DFT results

We ran r2SCAN+rVV10 on orthorhombic CuCa2 (space group No. 62) and found that its volume is 30.1 Å³ per atom.
We ran DFT (r2SCAN) on rhombohedral RbGeBr3 (space group No. 160) and found that its formation energy is -1.18 eV per atom.
When orthorhombic Ti3Dy2O9 (space group No. 62) is calculated with DFT (r2SCAN), the formation energy is -3.57 eV per atom.
When CsSiBr3 (space group P21/m) is calculated with r2SCAN+rVV10, the formation energy is -1.13 eV per atom.
We ran hybrid DFT (HSE06) on Ag2PdCl6 (space group P-31m) and found that its calculated band gap is 1.00 eV.
When trigonal Cu2SrLiP2 (space group No. 164) is calculated with DFT (PBEsol), the product of λ and the phonons' mean square energy is 152 meV² and the logarithmic mean energy of the phonons that couple is 19.4 meV.
When tetragonal Au2BaSi2 (space group No. 139) is calculated with DFT (PBEsol), the formation energy is -0.52 eV per atom.
When monoclinic SrSbH (space group No. 11) is calculated with r2SCAN+rVV10, the volume is 25.6 Å³ per atom.
We ran DFT (PBEsol) on rhombohedral TiScN2 (space group No. 166) (wavelength: 555, thickness: 200) and found that its least plasma energy over polarisations is 5.83 eV, its ratio of the second-greatest to the greatest of the three principal plasma energies is 1, its reflectance at 555 nm is 21 %, its plasmonic quality −ε1/ε2 at 555 nm is 0.00, its lightness L* is 54 and its redness a* is 7.
We ran DFT (PBEsol) on orthorhombic LiBH4 (space group No. 36) and found that its volume is 8.2 Å³ per atom.
When cubic PdAcH3 (space group No. 221) is calculated with PBEsol, harmonic, the lowest optical phonon at Γ (negative if imaginary) by PBEsol is 58 cm⁻¹, the highest phonon at Γ without the LO shift by PBEsol is 842 cm⁻¹, the lowest phonon among the waves that double the cell (negative if imaginary) by PBEsol is 59 cm⁻¹, the most imaginary phonon (negative, or 0 if there is none) by PBEsol is 0 cm⁻¹, the top of the phonon spectrum by PBEsol is 952 cm⁻¹ and the mean phonon frequency by PBEsol is 459 cm⁻¹.
When CaCd2TeO6 (space group P21/c) is calculated with r2SCAN, averaged at 300 K, the mean hole mass is 8.04 mₑ.
When LiH (space group P63/mmc) (temperature: 600, bands: hse06, carriers: holes, doping: 20) is calculated with phonons at Γ and the response to a field (r2SCAN), the static permittivity, as AMSET was given it is 12.4 and the polar phonon's effective energy is 138 meV.
When tetragonal Be2LiKF6 (space group No. 79) (gap: HSE06, wavelength: 589, thickness: 500) is calculated with an independent-particle absorption spectrum (r2SCAN+rVV10, shifted to HSE06's gap), the calculated height of the onset of absorption above the band gap is 0.37 eV, the refractive index at 589 nm is 1.31 and the birefringence at 589 nm is 0.003.
When Li4CaBi2 (space group R-3m) is calculated with Boltzmann transport with scattering in proportion to the density of states (r2SCAN's bands fitted to HSE06's, with spin-orbit coupling), the Seebeck coefficient without doping at 600 K, with scattering in proportion to the density of states is 261 μV/K, the Seebeck coefficient with 10²⁰ electrons per cm³ at 600 K, with scattering in proportion to the density of states is -152 μV/K and the Seebeck coefficient with 10²⁰ holes per cm³ at 600 K, with scattering in proportion to the density of states is 53 μV/K.
When monoclinic MoB2O6 (space group No. 8) is calculated with r2SCAN+rVV10, the formation energy is -2.28 eV per atom.